{"compound": "aqueous [CrO3(C2H4O2)]", "system": "tetrahedral, singlet, ligand bound by 1 carboxyl O, protonated at carboxyl O; ligand, in any protonation state: acetate", "method": "B3LYP-D4/C-PCM with no outer waters", "Cr-O(carboxy) bond length [angstrom]": 1.901, "shortest Cr–oxo bond length [angstrom]": 1.587, "longest bond from Cr to an oxo ligand [angstrom]": 1.599}